PBEsol ΔSCF on r2SCAN+rVV10 geometries predicts that a C atom (bonded to 3 H and C) of intact adsorbed EtOH on bare monoclinic HfO2(001) (coverage 0.95 per nm²) (remark: not checked against measurements; the surface is metastable, as it has a lower form; at best metastable, as a reacted form is lower) has a core-level C 1s binding-energy shift (relative to C bonded to 3 H and C in gaseous EtOH) of 0.17 eV.
r2SCAN ΔSCF on r2SCAN+rVV10 geometries predicts that a C atom (in CH3; bonded to 3 H, and to 2 Mo of the surface) of reacted InMe3 (split into CH3In (on Mo) and 2 × CH3 (on Mo)) on O(2×1)/Mo(110) with threefold-hollow adsorption at θ_O = 0.5 (coverage 0.89 per nm²) (remark: not checked against measurements; other products may be lower) has a core-level C 1s binding-energy shift (relative to C bonded to 3 H and In in gaseous InMe3, after adding the adsorbate-free surface's work function) of -0.80 eV, an initial-state part of the C 1s shift (relative to C bonded to 3 H and In in gaseous InMe3, after adding the adsorbate-free surface's work function) of 1.75 eV and a final-state (screening) part of the C 1s shift (relative to C bonded to 3 H and In in gaseous InMe3, after adding the adsorbate-free surface's work function) of -2.55 eV.
PBEsol ΔSCF on r2SCAN+rVV10 geometries predicts that a C atom (in C2H6Ga; bonded to 3 H and Ga; one of 2 alike) of the adsorbed product of the step Si-H* + GaMe3 → Si-GaMe2* + CH4 on Si(100)-(2×1):H with H–Si–Si–H dimers (coverage 0.85 per nm²) (remark: not checked against measurements; the product may have lower forms) has a core-level C 1s binding-energy shift (relative to C bonded to 3 H and Ga in gaseous GaMe3) of -1.05 eV.
PBEsol ΔSCF on r2SCAN+rVV10 geometries predicts that a C atom (in a molecule with no bond to the surface; bonded to H, C and 2 Co) of intact adsorbed dicobalt hexacarbonyl tert-butylacetylene on CH3-functionalized a-SiO2 with 4.1 Si-CH3 sites per nm² (coverage 0.69 per nm²) (remark: not checked against measurements; one small patch, and a learned potential made the glass) has a core-level C 1s binding-energy shift (relative to C bonded to H, C and 2 Co in gaseous CCTBA) of -1.10 eV.
PBEsol ΔSCF on r2SCAN+rVV10 geometries gives a C atom (bonded to 2 H, N and C; one of 3 alike) of intact adsorbed NEt3 on pristine ruthenium (0001) substrate (coverage 0.99 per nm²) (remark: not checked against measurements) a core-level C 1s binding-energy shift (relative to C bonded to 2 H, N and C in gaseous NEt3, after adding the adsorbate-free surface's work function) of -0.26 eV.